First-principles data

With HSE06+D3, we obtain for rhombohedral TiGeO3 (R-3) an enthalpy of formation of -2.32 eV atom⁻¹. Calculations on monoclinic rubidium lithium molybdate (Cc) with r2SCAN+rVV10 yield an enthalpy of formation of -2.32 eV atom⁻¹. With r2SCAN, we obtain for monoclinic Ti3SnO8 (P2) an enthalpy of formation of -2.94 eV atom⁻¹. With r2SCAN, we obtain for Ag6MoCl12 (R-3) an enthalpy of formation of -0.75 eV atom⁻¹. With HSE06, we obtain for cubic Zn2Ge3O8 (P4_332) an enthalpy of formation of -1.68 eV atom⁻¹. Calculations on monoclinic ScZrRhSi2 (C2/m) with r2SCAN yield an enthalpy of formation of -1.08 eV atom⁻¹. Calculations on orthorhombic La3Si (Pnma) with r2SCAN yield an enthalpy of formation of -0.45 eV atom⁻¹. Calculations on tetragonal YCu2Ge2 (I4/mmm) with r2SCAN+rVV10 yield an enthalpy of formation of -0.58 eV atom⁻¹. With r2SCAN, we obtain for MgCrF6 (R-3) an enthalpy of formation of -3.17 eV atom⁻¹. With r2SCAN, we obtain for orthorhombic ScP5O14 (Pnma) an enthalpy of formation of -2.46 eV atom⁻¹. Calculations on orthorhombic pentamagnesium digallide (Ibam) with r2SCAN yield an enthalpy of formation of -0.14 eV atom⁻¹. Experimentally, it has a formation enthalpy of -0.11297 eV/atom (referred to solid Mg and solid Ga). Calculations on Al2Te2Se (Cc) with r2SCAN+rVV10 yield an enthalpy of formation of -0.67 eV atom⁻¹. Calculations on tetragonal NbZn2Ga (P4/mmm) with r2SCAN yield an enthalpy of formation of -0.31 eV atom⁻¹. Calculations on monoclinic Sc2AsSe (C2/m) with r2SCAN yield an enthalpy of formation of -1.76 eV atom⁻¹. With r2SCAN+rVV10, we obtain for monoclinic Ca4Au5Ge3 (Cm) an enthalpy of formation of -0.78 eV atom⁻¹. With r2SCAN, we obtain for tetragonal SmNi2As2 (P4/nmm) an enthalpy of formation of -0.89 eV atom⁻¹. Calculations on LiGdSn2 (Cmcm) with r2SCAN yield an enthalpy of formation of -0.53 eV atom⁻¹. With r2SCAN, we obtain for Sr3Ge2B6O16 (P-1) an enthalpy of formation of -2.69 eV atom⁻¹. With r2SCAN, we obtain for orthorhombic lithium orthovanadate (Pmn2_1) an enthalpy of formation of -2.55 eV atom⁻¹. Calculations on tetragonal HfNbSn (I4/mmm) with r2SCAN+rVV10 yield an enthalpy of formation of -0.38 eV atom⁻¹. Calculations on tetragonal MgV4Os5 (P4/mmm) with r2SCAN yield an enthalpy of formation of -0.30 eV atom⁻¹. Calculations on Ag4O3 (I41/amd) with HSE06 yield an enthalpy of formation of 0.05 eV atom⁻¹. Calculations on cubic Y3HfN4 (Pm-3m) with r2SCAN yield an enthalpy of formation of -1.92 eV atom⁻¹. With r2SCAN, we obtain for rhombohedral Hg2In2S (R-3m) an enthalpy of formation of -0.26 eV atom⁻¹.